B2 AgMg [Pm-3m, #221], (111) facet, Mg-terminated, with Ag beneath
functional: DFT (r2SCAN)
vacuum work function: 3.5 eV

calcium gold phosphide (CaAuP) [P6_3/mmc, #194]
functional: DFT (r2SCAN)
heat of formation: -1.0 eV/atom

delafossite CuAlO2 [R-3m], Mn on Cu's site
functional: r²SCAN with HSE06 band edges
emission linewidth at 300 K for hole capture by the 0 charge state: 0.34 eV

SnS2 (tin disulfide) [R-3m, #166], V_Sn, site 6c at 0 0 0.44
functional: r²SCAN+rVV10 with HSE06 band edges
number of unpaired electrons (q = +4): 0.00
number of unpaired electrons (q = +2): 0.00
number of unpaired electrons (q = +1): 1
number of unpaired electrons (q = 0): 0.00
number of unpaired electrons (q = -4): 0.00

AlxMn1−xSb (x = 0.867) [F-43m, #216], chemically disordered alloy
functional: r²SCAN+rVV10
enthalpy of mixing: 15.3 meV atom⁻¹
regular-solution coefficient of the mixing energy: 0.264 eV per shared site
net spin moment ms: 0.27 μB/atom
ρ: 4.33 g/cm3
(V − V_Vegard)/V_Vegard: 0.1 %

La2RhAl3 intermetallic [P6_3/mmc, #194], (10-11) facet, terminated by a half-occupied layer of Rh, with 2 Al beneath
functional: DFT (r2SCAN)
surface energy per unit area: 1.2 J m⁻²

Hg(NO3)(OH) (mercury(II) hydroxide nitrate) [P2_1/c, #14], Ag_Hg
functional: r²SCAN+rVV10 with HSE06 band edges
number of unpaired electrons (q = +1): 0.00
number of unpaired electrons (q = 0): 1
number of unpaired electrons (q = -1): 0.00

Sc4NiPt2Zn [R-3m], (10-11) surface, ending in Sc over Pt, Sc and Ni
functional: DFT (r2SCAN)
vacuum work function: 3.3 eV

bismuth indium sulfide (BiIn3S4) [Cc, #9], S_Bi
functional: hybrid DFT (HSE06)
transition level (+/-) above Ev: 0.98 eV
transition level (+/-) below Ec: 0.23 eV

Rb2Na3ReO6 [C2/m], Mo on Re's site
functional: hybrid DFT (HSE06)
remark: further charges may be stable
donor level (+/0) above Ev: 1.70 eV
donor ionization energy (+/0): 1.84 eV
acceptor ionization energy (0/-): 1.72 eV
acceptor level (0/-) below Ec: 1.82 eV

rock-salt strontium telluride, one cation vacancy plus one anion vacancy
functional: RPA+ on r²SCAN's orbitals
remark: not checked against measurements
energy of formation as dissociated, fully charged defects: 5.12 eV

3C-silicon carbide, Al_Si, in the growth that favours it most
functional: r²SCAN with HSE06 band edges
formation energy in the 0 charge state with the Fermi level at the valence band maximum: 2.05 eV
formation energy in the -1 charge state with the Fermi level at the valence band maximum: 2.23 eV

Bi2SiO5 (bismuth metasilicate) [Cmc2_1, #36], Al_Si
functional: r²SCAN with HSE06 band edges
remark: further charges may be stable
number of unpaired electrons (q = 0): 1
number of unpaired electrons (q = -1): 0.00

LaCo5 [Imma]
functional: DFT (r2SCAN)
magnetization M: 1.3 μB/atom
experiment: LaCo5 (CaCu5 type, P6/mmm): saturation moment per atom = 1.18 μB (4.2 K)

MgIr2O6 [P42/mnm]
functional: DFT (r2SCAN)
nearest-neighbour Ir–O distance: 1.92 Å
nearest-neighbour Mg–O distance: 2.00 Å

K2BeF4 (potassium tetrafluoroberyllate) [Pnma, #62], (010) facet, F-terminated, with K2BeF2 beneath, from the bulk band edges
functional: DFT (r2SCAN)
electron affinity: 0.2 eV

Cu2ScO4 [I41/a], (211) surface, ending in O over O and ScO, from the bulk band edges
functional: DFT (r2SCAN)
electron affinity: 5.3 eV

Li2AgGe [R-3m], (10-11) surface, ending in Li over Ag and Ag
functional: DFT (r2SCAN)
vacuum work function: 3.2 eV

strontium ruthenium oxide (Sr4RuO6) [R-3c, #167], (01-12) facet, O-terminated, with 2 Sr beneath, from the bulk band edges
functional: hybrid DFT (HSE06)
ionization energy: 3.9 eV

BiB2O4F [P3_2, #145], H_i, in the growth that favours it most
functional: r²SCAN with HSE06 band edges
remark: further charges may be stable
formation energy in the +1 charge state with the Fermi level at the valence band maximum: -1.89 eV
formation energy in the 0 charge state with the Fermi level at the valence band maximum: 3.13 eV
formation energy in the -1 charge state with the Fermi level at the valence band maximum: 6.29 eV

barium platinum titanium oxide (Ba4PtTi2O10) [Cmce, #64], V_Ba, site 8f at 0 0.23 0.1
functional: DD-RSH-CAM
acceptor ionization energy (0/-): 1.00 eV
acceptor level (0/-) below Ec: 4.16 eV
double acceptor level (-/2-) above Ev: 1.48 eV
double acceptor level (-/2-) below Ec: 3.68 eV

Mg2TeS [I-42d], (001) surface, ending in half a plane of Mg over TeS
functional: r²SCAN+rVV10
occupied surface-state level above the bulk VBM: 0.24 eV
onset of empty surface states below the bulk CB edge: 0.18 eV
scalar surface stress ½ Tr f (positive if tensile): -0.3 N/m

stannite Cu2HgGeS4 [I-42m], (110) surface, ending in half a plane of Cu over S
functional: DFT (r2SCAN)
scalar surface stress ½ Tr f (positive if tensile): -0.1 N/m

NdSF [P4/nmm], P on S's site
functional: r²SCAN with HSE06 band edges
ZPL position for hole capture by a center of charge -1: 1.37 eV
dFC (hole capture, initial charge state -1): 0.56 eV
mean energy of the phonons coupled to hole capture by a centre of charge -1: 28 meV
lower-bound estimate of the Huang–Rhys parameter S for hole trapping in charge state -1: 19.5
classical barrier height Eb for nonradiative h⁺ capture at q = -1: 0.29 eV
vertical emission energy for radiative hole capture by the -1 state: 0.81 eV